[HSE06] MgIn3Sn2 (#65), (010) surface, 21.4 Å thin film: work function φ = 4.11 eV
[r2SCAN] ScZr2Rh4Zn (#166), Au(Zn), site fraction 1/4: unit-cell parameter a = 4.520 angstrom, lattice parameter c = 22.18 angstrom, mean dopant–neighbour distance over the 14 closest atoms = 2.965 angstrom, atomic volume change ΔΩ/Ω0 = 0.476 %
[r2SCAN+D3(BJ)-ATM] MgScPt4Si2 (#38), Pt(Si)^0 (6-fold site), simulation box of 24 atoms: near-Fermi-level density of states (DOS, window half-width ≈ 0.4 eV) = 0.365 states/eV per atom
[r2SCAN] HfV2WO10 (#75): unit-cell parameter a = 6.846 angstrom, lattice parameter c = 4.012 angstrom
[HSE06] Nb2MoW5 (#71): calculated band-gap energy = 0.00 eV
[HSE06] monoclinic GeO2, (001) surface, 9.6 Å thin film: calculated band-gap energy = 4.01 eV; vs measured: bulk GeO2 (amorphous): optical gap = 5.63 eV
[r2SCAN] chalcopyrite ZnSnAs2 (I-42d), Ga substituting for Zn, 1 in 8 (remark: doubtful): energy of substitution = 0.56 eV
[HSE06] CaAg2ZnF8 (#12), V(Ag)^0, 24-atom supercell, elemental reference states (remark: doubtful: it includes the strain energy of another functional's geometry): formation enthalpy = 2.09 eV
[r2SCAN] NaHS (#160), (11-20) surface, 11.1 Å thin film: valence band maximum below the vacuum level = 5.64 eV
[PBEsol] NbRh2Pt (#123), vanadium substitutional on Nb, site fraction 1/8: near-Fermi-level density of states (DOS, window half-width ≈ 0.4 eV) = 0.652 states/eV per atom
[SG4] Au2Zn3 (Fdd2), (100) surface, 6.9 Å film (remark: doubtful: it includes the strain energy of another functional's geometry): surface energy σ = 0.90 J m⁻²
[r2SCAN+rVV10] Li14P2N6O3 (#147), V(Li)^0 (9-fold site), simulation box of 25 atoms: total spin moment per cell = 1 Bohr magnetons, largest local spin magnetic moment μ_spin = 0.155 Bohr magnetons